Simulation summary

- wurtzite ZnO [P63mc], In on Zn's site next to a vacancy of O, net spin 1 μB at charge +2 and 0 μB at charge +1: HISS + one-dimensional multiphonon theory with HSE06 coupling (remark: one charge is never the lowest (negative U); the pair isn't bound at some charges; other routes probably dominate; such values missed their lab check badly, and real capture can be far faster) σ_n(T = 300 K) for direct multiphonon capture of an electron at a defect of charge +2 1.3e-17 cm²
- an SnS-type monolayer of SnSiSe2 (Si and Se above, Sn and Se below), relaxed from a polar start: HSE06 on r2SCAN+rVV10 geometries (remark: not checked against measurements; another form is lower than the polar one) valence-band maximum (VBM) referenced to the upper vacuum level, located 0.80 of the way along Γ→X -5.667 eV, Y-valley conduction band edge E_c relative to the vacuum level on the upper side -4.316 eV
- single Nb adatom at an A step (with a square microfacet) of Co(0001): transition-state theory on RPBE (remark: the same calculation in r2SCAN+rVV10 missed its lab check on barriers) Γ_hop per path on the terrace at 25 °C 1.7e+08 s⁻¹, Γ_hop per path on the terrace at 100 °C 1.2e+09 s⁻¹, Γ_hop per path on the terrace at 250 °C 1.1e+10 s⁻¹, Γ_hop per path on the terrace at 400 °C 3.7e+10 s⁻¹
- LaF3(0001), ligand transfer F* + AlCl(CH3)2 → Cl* + AlF(CH3)2, which hands Cl to a top La atom (originally bonded to 9 F; already with 2 Cl in place of as many F), 1.33 nm² cell: RPBE//r2SCAN+rVV10 (remark: r2SCAN+rVV10 missed its lab check on barriers; a higher saddle may lie on the way; a lower path may exist; the saddle may be that of another motion) ΔE‡ relative to the adsorbed state 0.50 eV, energy of the TS referenced to the separated reactants -0.03 eV, transition-state energy relative to the adsorbed products 0.73 eV